Simulation summary

1. LiN₃ (lithium nitride) (space group C2/m): evGW@r2SCAN calculated band gap 8.0 eV
2. Ba₂FLaO₃ (space group P4/nmm): DSH calculated band gap 5.5 eV
3. BrISn (space group C2/m), on the lattice of PbBrI: HSE06 calculated band gap 2.5 eV
4. Li₂MgZnH₆ (lithium magnesium zinc hydride) (space group R3): HISS calculated band gap 4.1 eV
5. ScAlN₂ (scandium aluminum nitride) (space group R3m), +3% uniaxial strain along [0001], other dimensions held: HSE06 calculated band gap 4.1 eV
6. Al₂In₃P₃Sb₂ (space group R3m): TASK calculated band gap 0.5 eV
7. InS (space group R-3m), +1.5% shear strain between [11-20] and [0001]: r2SCAN+D3(BJ) calculated band gap 1.2 eV; vs expt.: unstrained InS (orthorhombic, Pnnm): band gap = 2.07 eV (4.2 K)
8. ZnTiF₆ (zinc titanium fluoride) (space group P-1): DD-r2SCANH calculated band gap 9.4 eV
9. Cd₂P₃SbSi₂ (space group C2), on the lattice of Cd2Si2P3As: evGW0@r2SCAN calculated band gap 1.3 eV
10. intermetallic Ti₅Ru₄Al (space group P4/mmm): HSE06 calculated band gap 0.0 eV
11. CsMgAgTe₂ (cesium magnesium silver telluride) (space group Cmme): HSEsol calculated band gap 3.0 eV
12. AgBr₃ (silver bromide) (space group R-3m): BEEF-vdW calculated band gap 0.4 eV
13. intermetallic YZrCu (space group P4/nmm): rMS-RPBEl calculated band gap 0.0 eV
14. AlB2-type HfB2 (space group P6/mmm), +2.25% biaxial strain in the (10-10) plane: OFR2 calculated band gap 0.0 eV; vs expt.: unstrained HfB2 (P6/mmm): band gap = 0 eV (a metal, no gap)
15. Hf3ZrC2N2 (space group Pmm2): HSE06 calculated band gap 0.0 eV
16. Ba₄Cl₅Sb (space group Immm): LDA calculated band gap 1.1 eV